First-principles data

PET-OMat-S (machine-learned potential) gives Sn_Ga in NbCr4Ga (space group F-43m) (1 in 4) a substitution energy of 0.26 eV.
r²SCAN gives Sr_Nb in Nb2C (space group P-3m1) (1 in 18) an electronic DOS in a window of about ±0.4 eV centered on the Fermi energy of 0.500 states/eV per atom.